First-principles data

We ran strained cells' stresses (r2SCAN+rVV10) on Ge2AsP3 (Pnma) (temperature: 300, bands: hse06, carriers: holes, doping: 19) and found that its longitudinal modulus, as AMSET was given it is 57 GPa.